crystal & symmetry & system & method & 50% quantile of the κ$_{L}$-weighted phonon frequency distribution for a 100 nm grain size [cm^-1] & 90% quantile of the κ$_{L}$-weighted phonon frequency distribution for a 100 nm grain size [cm^-1] \\
\hline
CdGeN2 & Pna21 & at 300 K & DFT (r2SCAN) & 74 & 224 \\
AuKSe$_{2}$ & P4/mbm & at 300 K & r²SCAN+rVV10 & 58 & 89 \\
LiNbO3-type O$_{3}$PbZn & - & at 600 K & DFT (r2SCAN) & 60 & 273 \\
Ag$_{2}$GeMgS$_{4}$ & I$\bar{4}$ & at 300 K & DFT (r2SCAN) & 38 & 200 \\
Ga$_{2}$MgTe$_{4}$ & R$\bar{3}$m & at 600 K & r²SCAN+rVV10 & 49 & 81 \\
trirutile-type NiO$_{6}$Sb$_{2}$ & - & at 300 K & r²SCAN+U & 120 & 257 \\
Sr3VN3 & Cmcm & at 300 K & DFT (r2SCAN) & 74 & 260 \\
Li$_{4}$O$_{7}$P$_{2}$ & P$\bar{1}$ & at 300 K & DFT (r2SCAN) & 74 & 180 \\
AlO$_{6}$RuSr & P312 & at 600 K & DFT (r2SCAN) & 65 & 294 \\
AgS$_{8}$Sc$_{5}$ & F$\bar{4}$3m & at 300 K & DFT (r2SCAN) & 54 & 185 \\
Au$_{3}$Bi$_{4}$La$_{3}$ & I$\bar{4}$3d & at 600 K & r²SCAN+rVV10 & 29 & 58 \\
Ag$_{2}$Cu$_{2}$S$_{4}$Ti & I$\bar{4}$2m & at 300 K & DFT (r2SCAN) & 30 & 123 \\
Ag$_{2}$CdO$_{4}$ & I4$_{1}$/a & at 600 K & DFT (r2SCAN) & 67 & 254 \\
OPb & Pmn2$_{1}$ & at 300 K & r²SCAN+rVV10 & 51 & 231 \\
CdHg$_{2}$S$_{3}$ & Cmc2$_{1}$ & at 300 K & r²SCAN+rVV10 & 41 & 105 \\
AlBeGaSe$_{4}$ & I$\bar{4}$ & at 300 K & DFT (r2SCAN) & 65 & 127 \\
NOSe$_{2}$Y$_{3}$ & C2/m & at 300 K & DFT (r2SCAN) & 87 & 190 \\
CuF$_{6}$Pt & P$\bar{1}$ & at 600 K & DFT (r2SCAN) & 55 & 171 \\
ClCo$_{2}$H$_{3}$O$_{3}$ & C2/m & at 300 K & r²SCAN+U & 70 & 193 \\
KAuO2 & Pmmm & at 300 K & DFT (r2SCAN) & 100 & 245 \\
Sn3O4 & Pbam & at 600 K & DFT (r2SCAN) & 63 & 241 \\
antifluorite Li$_{2}$Te & - & at 300 K & DFT (r2SCAN) & 68 & 99 \\
Ba$_{2}$S$_{8}$Sn$_{3}$ & C2/m & at 300 K & r²SCAN+rVV10 & 40 & 113 \\
CoScTe & F-43m & at 300 K & DFT (r2SCAN) & 106 & 182 \\